Calculations on Co<sub>2</sub>CeBaO<sub>6</sub> (space group P4/mmm) (under 6 GPa pressure) with PBEsol yield a calculated electronic band gap of 0.0 eV.
Calculations on TaScSr<sub>2</sub>O<sub>6</sub> (space group P4/mmm) with r2SCAN yield a calculated electronic band gap of 1.7 eV.
With r2SCAN, we obtain for Ni7AgIn4 (space group Imm2) a calculated electronic band gap of 0.0 eV.
With PBEsol, we obtain for In<sub>4</sub>Au<sub>5</sub>AgSb<sub>4</sub> (space group P-1) (+1.5% biaxial strain in (100), no Poisson relaxation) a calculated electronic band gap of 0.0 eV.